Computed values

HI* + Br* -> HBr* + I* step on the Mo(110) slab by optB88-vdW//rev-vdW-DF2 (remark: the same calculation in rev-vdW-DF2 missed its lab check) -> activation barrier from reactants adsorbed at infinite separation 0.21 eV
the reaction N(CH3)3* + O* → CH3N(CH2)CH3* + OH* on W(110) by RPBE//rev-vdW-DF2 -> activation barrier from reactants adsorbed at infinite separation 1.57 eV
the reaction NH3* + I* → NH2* + HI* on Si-terminated tetragonal MoSi2(112) by optB88-vdW//rev-vdW-DF2 (remark: the same calculation in rev-vdW-DF2 missed its lab check; a lower minimum lies just before the saddle) -> activation barrier from reactants adsorbed at infinite separation 1.18 eV
elementary step CHCHCHCHCCHC* + O* → CHCCHCHCCHC* + OH* on Ru(101̄1) by rev-vdW-DF2 (remark: this method missed its lab check) -> activation barrier from reactants adsorbed at infinite separation 1.39 eV
the reaction CHCHCHCHCH* + O* → CHCHCHCHC* + OH* on Rh(111) by RPBE//rev-vdW-DF2 -> activation barrier from reactants adsorbed at infinite separation 1.34 eV
the reaction IrF2* + H* → IrF* + HF* on Si-terminated IrSi(011) (axes b < a < c) by RPBE//rev-vdW-DF2 (remark: an earlier saddle may be higher) -> activation barrier from reactants adsorbed at infinite separation 0.19 eV
elementary step CH₂C(O)CHO* + O* → CH₂C(O)CO* + OH* on Cu(111) by RPBE//rev-vdW-DF2 -> activation barrier from reactants adsorbed at infinite separation 1.28 eV
the reaction MoCp2(NH)* + H* → MoCp(NH)* + CpH* on Mo/N-terminated β-Mo2N(001) by optB88-vdW//rev-vdW-DF2 (remark: the same calculation in rev-vdW-DF2 missed its lab check; the program warned about an electronic state; a lower path, on which other bonds change too, may exist) -> activation barrier from reactants adsorbed at infinite separation 1.42 eV
Ti(NH)Br* + H* → Ti(NH)* + HBr* on TiN(100) (N/Ti termination) by RPBE//rev-vdW-DF2 (remark: freeing the products takes more than this barrier; only an estimate, as no saddle converged; a reactant or product has no intact minimum) -> activation barrier from reactants adsorbed at infinite separation 2.62 eV
the reaction Al(CH3)2* + RhCl(CO)2* → Al(CH3)2Cl* + Rh(CO)2* on Al/Rh-terminated RhAl(110) by RPBE//rev-vdW-DF2 -> activation barrier from reactants adsorbed at infinite separation 0.13 eV
reaction H₂* + Br* → HBr* + H* on Al-terminated Al₃Ti(110) by r2SCAN+rVV10//rev-vdW-DF2 (remark: the same calculation in rev-vdW-DF2 missed its lab check; DFT didn't follow the whole path) -> activation barrier from reactants adsorbed at infinite separation 1.37 eV
Mo(OH)_ads + H_ads -> Mo_ads + H₂O_ads on Mo₃Si(110) (Si-terminated) by RPBE//rev-vdW-DF2 (remark: the saddle is only one stage's, and another may be higher; DFT didn't follow the whole path) -> activation barrier from reactants adsorbed at infinite separation 1.63 eV
reaction Sc(acac)2* + H* → Sc(acac)* + Hacac* on Al/Sc-terminated Al3Sc(111), Hacac: acetylacetone (enol), acac: acetylacetonate by optB88-vdW//rev-vdW-DF2 (remark: the same calculation in rev-vdW-DF2 missed its lab check; the saddle is only one stage's, and another may be higher; the barrier may be too low, as DFT didn't follow the whole path; DFT didn't follow the whole path; the saddle is mainly another motion than the bond's breaking) -> activation barrier from reactants adsorbed at infinite separation 2.81 eV
elementary step CHCHCHCCHCHO* + O* → CHCHCHCCHCO* + OH* on Ir(111) by r2SCAN+rVV10//rev-vdW-DF2 (remark: the same calculation in rev-vdW-DF2 missed its lab check) -> activation barrier from reactants adsorbed at infinite separation 1.75 eV
Si₃H₈* + F* → SiH₃SiH₂SiH₂* + HF* on Si-terminated RhSi(011) (MnP-type, b < a < c) by RPBE//rev-vdW-DF2 (remark: only an estimate, as no saddle converged) -> activation barrier from reactants adsorbed at infinite separation 1.50 eV
surface reaction W(CH₃)* + H* → W* + CH₄* on the Si-terminated tetragonal WSi₂(112) surface by rev-vdW-DF2 (remark: this method missed its lab check; probably too high; only an estimate, as no saddle converged) -> activation barrier from reactants adsorbed at infinite separation 1.22 eV